First-principles data

Mg/Ti co-substituted wurtzite AlN with cation-site fractions of 8.33% Mg and 8.33% Ti, (0001) film, +2% biaxial strain, one Al₄₀Mg₄Ti₄N₄₈ SQS, lowest-barrier unconstrained switching path found, 48 f.u.
functional: GGA-PBEsol
remark: not checked against measurements
barrier height for polarization switching: 68.7 meV per formula unit

polar orthorhombic (Pca21) ZrO2 with La on 6.25% of the cation sites and Nb on 6.25% of the cation sites, (001) film at 0% biaxial strain, one quasi-random Zr28La2Nb2O64 cell, uniform polarization reversal with the polar and spacer layers swapping roles
functional: GGA-PBEsol
remark: not checked against measurements
barrier height for polarization switching: 22.9 meV per formula unit
E_reversed − E_initial (dopants fixed in place): -3.0 meV per formula unit
Ps = ΔP/2 along the c axis: 51.8 μC cm⁻²

wurtzite-structure AlN with 6.25% cation-site occupancy by zirconium and 2.08% charge-compensating metal-site vacancies, (0001) film, +3% biaxial strain, one Al₄₄Zr₃N₄₈ SQS, lowest-barrier unconstrained switching path found, 48 f.u.
functional: r2SCAN+rVV10
remark: not checked against measurements
barrier height for polarization switching: 59.6 meV per formula unit

vacancy-compensated Sc-doped Pca2₁ HfO₂, Sc on 12.5% of cation sites and vacancies on 3.12% of O sites, ε = -2% (biaxial), (001) film, Hf₂₈Sc₄O₆₂ SQS supercell, uniform P reversal, oxygen moving across the cation planes via a Pbcm structure
functional: LDA
remark: not checked against measurements; includes an atom's hop to another site
barrier height for polarization switching: 156.0 meV per formula unit
E_reversed − E_initial (dopants fixed in place): 6.4 meV per formula unit
Ps = ΔP/2 along the c axis: 72.0 μC cm⁻²

vacancy-compensated Ba-doped Pca2₁ Hf₀.₅Zr₀.₅O₂, Ba on 6.25% of cation sites and vacancies on 3.12% of O sites, (111) film, -2% biaxial strain, one Hf₁₅Zr₁₅Ba₂O₆₂ SQS, lowest-barrier unconstrained switching path found, 32 f.u.
functional: r2SCAN+rVV10
remark: not checked against measurements; the path passes a structure below both polar states
barrier height for polarization switching: 14.9 meV per formula unit

Ca/Zr co-substituted wurtzite AlN with cation-site fractions of 8.33% Ca and 8.33% Zr, (0001) layer under equibiaxial strain of +3%, one Al₄₀Ca₄Zr₄N₄₈ special quasi-random cell, domain-wall-free polarity inversion through the h-BN-like layered structure
functional: LDA
remark: not checked against measurements
barrier height for polarization switching: 141.2 meV per formula unit
E_reversed − E_initial (dopants fixed in place): 7.7 meV per formula unit
Ps = ΔP/2 along the c axis: 103.7 μC cm⁻²

Mg/Zr co-substituted wurtzite AlN with cation-site fractions of 16.7% Mg and 16.7% Zr, (0001) film, +2% biaxial strain, one Al₃₂Mg₈Zr₈N₄₈ SQS, lowest-barrier unconstrained switching path found, 48 f.u.
functional: GGA-PBEsol
remark: not checked against measurements
barrier height for polarization switching: 49.1 meV per formula unit

ZrO₂ (Pca2₁), coherent (nucleation-free) switching through Pbcm, oxygen shifting across the cation planes, (101) film, +1% biaxial strain
functional: r2SCAN+rVV10
remark: not checked against measurements
barrier height for polarization switching: 148.9 meV per formula unit
Ps = ΔP/2 along the c axis: 67.9 μC cm⁻²
out-of-plane component of the spontaneous polarization (Ps): 48.4 μC cm⁻²

cation-codoped polar orthorhombic HfO₂ containing Si (6.25% of cation sites) and Ti (6.25% of cation sites), unstressed, a single quasi-random Hf₂₈Si₂Ti₂O₆₄ supercell, uniform P reversal in which polar and spacer layers trade places
functional: GGA-PBEsol
remark: not checked against measurements; the polar phase is strongly distorted
barrier height for polarization switching: 22.6 meV per formula unit
E_reversed − E_initial (dopants fixed in place): 1.2 meV per formula unit
Ps = ΔP/2 along the c axis: 33.8 μC cm⁻²

Be/Hf co-substituted wurtzite GaN with cation-site fractions of 4.17% Be and 4.17% Hf, zero stress, single Ga₄₄Be₂Hf₂N₄₈ SQS, homogeneous polarization switching via the nonpolar h-BN-like phase
functional: GGA-PBEsol
remark: not checked against measurements
barrier height for polarization switching: 410.4 meV per formula unit
E_reversed − E_initial (dopants fixed in place): -1.1 meV per formula unit
Ps = ΔP/2 along the c axis: 132.8 μC cm⁻²

hexagonal wurtzite Al₀.₆₇Sc₀.₃₃N with a cation-site Hf fraction of 2.08% and an anion-site C fraction of 2.08%, zero stress, single Al₃₁Sc₁₆HfCN₄₇ SQS, homogeneous polarization switching via the nonpolar h-BN-like phase
functional: r²SCAN
remark: not checked against measurements
barrier height for polarization switching: 88.7 meV per formula unit
E_reversed − E_initial (dopants fixed in place): 8.4 meV per formula unit
Ps = ΔP/2 along the c axis: 106.2 μC cm⁻²

wurtzite-structure ZnO with 2.08% cation-site occupancy by hafnium and 2.08% charge-compensating metal-site vacancies, zero stress, single Zn₄₆HfO₄₈ SQS, lowest-energy unconstrained switching path found, 48 f.u. reversed
functional: HSE06 on r2SCAN+rVV10 geometries
remark: not checked against measurements
barrier height for polarization switching: 46.6 meV per formula unit

polar orthorhombic (Pca21) HfO2 with Sr on 6.25% of the cation sites and compensating vacancies on 3.12% of the O sites, with the dopants filling adjacent cation planes in turn, normal to the polar phase's c axis, stress-free, Hf30Sr2O62 cell, uniform polarization reversal with the polar and spacer layers swapping roles
functional: r2SCAN+rVV10
remark: not checked against measurements
barrier height for polarization switching: 97.9 meV per formula unit
E_reversed − E_initial (dopants fixed in place): 59.2 meV per formula unit
Ps = ΔP/2 along the c axis: 46.6 μC cm⁻²

vacancy-compensated Gd-doped Pca2₁ HfO₂, Gd on 6.25% of cation sites and vacancies on 1.56% of O sites, (111) film, +3% biaxial strain, one Hf₃₀Gd₂O₆₃ SQS, lowest-barrier unconstrained switching path found, 32 f.u.
functional: GGA-PBEsol
remark: not checked against measurements
barrier height for polarization switching: 20.3 meV per formula unit

wurtzite Al0.75Sc0.25N with Si on 8.33% of the cation sites and C on 8.33% of the anion sites, stress-free, one quasi-random Al32Sc12Si4C4N44 cell, lowest unconstrained path found for polarization reversal in 48 formula units
functional: HSE06 on r2SCAN+rVV10 geometries
remark: not checked against measurements
barrier height for polarization switching: 82.7 meV per formula unit

wurtzite Al0.75Sc0.25N with Ca on 4.17% of the cation sites and Si on 4.17% of the cation sites, stress-free, one quasi-random Al32Sc12Si2Ca2N48 cell, uniform polarization reversal through the layered hexagonal structure
functional: HSE06 on r2SCAN+rVV10 geometries
remark: not checked against measurements
barrier height for polarization switching: 136.4 meV per formula unit

layered Al-doped Pca2₁ ZrO₂, Al on 12.5% of cation sites filling adjacent cation planes ⊥ b in turn, with compensating vacancies on 3.12% of O sites, homogeneous switching, Pca2_1 → Pbcm → Pca2_1 with O crossing the cation planes, stress-free Zr₂₈Al₄O₆₂ cell
functional: HSE06 on r2SCAN+rVV10 geometries
remark: not checked against measurements; the polar phase is strongly distorted; includes an atom's hop to another site
barrier height for polarization switching: 184.8 meV per formula unit

Li/Ti co-substituted wurtzite GaN with cation-site fractions of 4.17% Li and 8.33% Ti, zero stress, single Ga₄₂Ti₄Li₂N₄₈ SQS, lowest-energy unconstrained switching path found, 48 f.u. reversed
functional: r2SCAN+rVV10
remark: not checked against measurements
barrier height for polarization switching: 93.2 meV per formula unit

ferroelectric orthorhombic (Pca2_1) Hf₀.₅Zr₀.₅O₂ with 1.56% uncompensated oxygen vacancies (per O site), (001)-oriented film at 0% epitaxial strain, biaxial, one Hf₁₆Zr₁₆O₆₃ special quasirandom structure, uniform switching in which polar layers become spacers and vice versa
functional: r²SCAN
remark: not checked against measurements
barrier height for polarization switching: 61.8 meV per formula unit
E_reversed − E_initial (dopants fixed in place): 8.2 meV per formula unit
Ps = ΔP/2 along the c axis: 52.1 μC cm⁻²

vacancy-compensated Ga-doped Pca2₁ Hf₀.₇₅Zr₀.₂₅O₂, Ga on 12.5% of cation sites and vacancies on 3.12% of O sites, unstressed, a single quasi-random Hf₂₁Zr₇Ga₄O₆₂ supercell, uniform P reversal in which polar and spacer layers trade places
functional: r2SCAN+rVV10
remark: not checked against measurements
barrier height for polarization switching: 62.5 meV per formula unit
E_reversed − E_initial (dopants fixed in place): 49.6 meV per formula unit
Ps = ΔP/2 along the c axis: 40.5 μC cm⁻²

polar orthorhombic (Pca21) HfO2 with Al on 6.25% of the cation sites and V on 6.25% of the cation sites, stress-free, one quasi-random Hf28Al2V2O64 cell, uniform polarization reversal through the tetragonal structure
functional: HSE06 on r2SCAN+rVV10 geometries
remark: not checked against measurements; the tetragonal structure is distorted
barrier height for polarization switching: 21.2 meV per formula unit

ZrO₂ (polar orthorhombic, No. 29) doped with Sc on 3.12% of cation sites and Cl on 1.56% of anion sites, zero stress, one Zr₃₁ScO₆₃Cl SQS supercell, coherent switching path through the t-phase
functional: GGA-PBEsol
remark: not checked against measurements
barrier height for polarization switching: 51.5 meV per formula unit
E_reversed − E_initial (dopants fixed in place): 8.6 meV per formula unit
Ps = ΔP/2 along the c axis: 53.6 μC cm⁻²

wurtzite AlN with Be on 4.17% of the cation sites and Si on 4.17% of the cation sites, stress-free, one quasi-random Al44Be2Si2N48 cell, lowest unconstrained path found for polarization reversal in 48 formula units
functional: GGA-PBEsol
remark: not checked against measurements
barrier height for polarization switching: 86.7 meV per formula unit

cation-codoped polar orthorhombic HfO₂ containing Sr (6.25% of cation sites) and Nb (12.5% of cation sites), zero stress, one Hf₂₆Nb₄Sr₂O₆₄ SQS supercell, coherent switching path through the t-phase
functional: GGA-PBEsol
remark: not checked against measurements; the tetragonal structure is distorted
barrier height for polarization switching: 47.4 meV per formula unit
E_reversed − E_initial (dopants fixed in place): -18.2 meV per formula unit
Ps = ΔP/2 along the c axis: 51.6 μC cm⁻²